Computed values

Calculations on SiCl₄* → SiCl₃* + Cl* (MnP-type RhSi(011), b < a < c, Si-terminated, precovered with 12.6 Si nm⁻²) (1.58 nm² surface supercell) with RPBE//rev-vdW-DF2 (remark: the search may have missed a lower arrangement of the layer; the saddle is mainly another motion than the bond's breaking; the reactant is unbound in this method, so this means little) yield an intrinsic activation energy of the surface step, from the adsorbed reactant of 0.86 eV.

With optB88-vdW//rev-vdW-DF2, we obtain for (CH₃)₂NNH₂* dissociation to CH₃N(CH₂)NH₂* + H* on C₂H₅/Ru(0001) with 4.9 C₂H₅ species/nm² (1.02 nm² surface supercell) (remark: the same calculation in rev-vdW-DF2 missed its lab check on clean surfaces' barriers; the layer has a lower arrangement that the search missed; the search may have missed a lower arrangement of the layer; any barrier to entering the layer is left out) an apparent activation barrier, referenced to the gas-phase reactant of -0.14 eV.

With rev-vdW-DF2, we obtain for the band of the C-C stretch of CH bonded to two C and W (mixed with the bend of CH bonded to two C and W; bend of CH bonded to two C and two W; the 3rd highest in wavenumber of 3 such; one mode per cell) at the reacting site after the step aniline → NHPh* + H* (aniline dissociates at a bond to H) on bare W(110) (1.1 nm² cell) (remark: not checked against measurements; the product may have lower forms) an absolute IR intensity A per cell (E-field perpendicular to the surface) of 1.6 km/mol.

With optB88-vdW//rev-vdW-DF2, we obtain for Ru(tmm)(CO) adsorbed on Al/Ru-terminated RuAl(110) (tmm: trimethylenemethane) (remark: the same calculation in rev-vdW-DF2 missed its lab check) a ΔE_f [Ru(s), CH₄(g), H₂O(g), H₂(g) reference] of 4.55 eV.